{"formula": "La3Rh9B2Ge", "sg": "#164", "xc": "r2SCAN", "DOS within ~0.4 eV of E_F [states/eV per atom]": 0.550}
{"formula": "Sn2S3Te", "sg": "P3m1", "xc": "rVV10", "DOS within ~0.4 eV of E_F [states/eV per atom]": 0.319}
{"formula": "Ba2GaAsP", "sg": "#59", "xc": "PBEsol", "DOS within ~0.4 eV of E_F [states/eV per atom]": 0.321}
{"formula": "ZrVAg", "sg": "#129", "case": "niobium substituting for vanadium, 1 in 8", "xc": "PBEsol", "DOS within ~0.4 eV of E_F [states/eV per atom]": 0.900}
{"formula": "CrAl2", "sg": "#63", "case": "neutral vacancy on the aluminum sublattice (next to 10 Al and 4 Cr), 48-atom cell", "xc": "r2SCAN", "DOS within ~0.4 eV of E_F [states/eV per atom]": 0.327, "spin polarization near the Fermi level [%]": -0.44, "net spin magnetization integrated over the cell [Bohr magnetons]": 0.171, "maximum site-projected spin moment [Bohr magnetons]": 2.594}
{"formula": "Mg3Ni2Ga", "sg": "#227", "case": "neutral vacancy on the gallium sublattice, 24-atom cell", "xc": "LDA", "DOS within ~0.4 eV of E_F [states/eV per atom]": 0.535}
{"formula": "Ca4Au5Si3", "sg": "#8", "xc": "r²SCAN+D3(BJ)", "DOS within ~0.4 eV of E_F [states/eV per atom]": 0.307}
{"formula": "Sn7Ge2Si7", "sg": "#3", "case": "neutral tin-on-germanium antisite, 32-atom cell", "xc": "r²SCAN+rVV10", "DOS within ~0.4 eV of E_F [states/eV per atom]": 0.034}